Pt3Cu in Pmmm | DFT (PBE) | softest optical mode frequency at q = 0 (negative if unstable): 65.37 cm^-1
tetragonal Sr₂Co₂O₅ in P4/mmm, No. 123, no spin | DFT (PBE) | density of states N(E) averaged over approximately E_F ± 0.2 eV: 1.734 states/eV per atom | relative energy (reference: run with ferromagnetic initial moments): 592.7 meV per Co atom
trigonal MgCdSSe in P3m1, No. 156 | DFT (PBEsol) (remark: without LO-TO splitting) | highest optical phonon frequency at Γ: 331 cm^-1
monoclinic AlInGa₂Sb₄ in Pm, No. 6, +1.6% biaxial strain in the (001) plane, other dimensions held | DFT (PBE) (remark: doubtful: the k-mesh, or the interpolation on it, may be too coarse) | mean NN distance: 2.740 Å | d_min(In–first shell): 2.861 Å | maximum distance from In to its first-shell neighbors: 2.880 Å
rhombohedral YGaO₃ in R32, No. 155 | DFT-LDA | cell volume per atom: 12 Å³/atom
rhombohedral MnZrO₃ in R-3, No. 148, -0.8% uniaxial strain along [1-100] | DFT (PBEsol) | magnetization M: 0.0 μB per atom
TiCo2Bi in Fm-3m, on the lattice of TiCo2Sn | PET-OMat-S (machine-learned potential) (remark: without LO-TO splitting) | highest optical phonon frequency at Γ: 203 cm^-1
trigonal GaAlN₂ in P3m1, No. 156, -2.4% biaxial strain in the (0001) plane | DFT (PBE) | cell volume per atom: 11 Å³/atom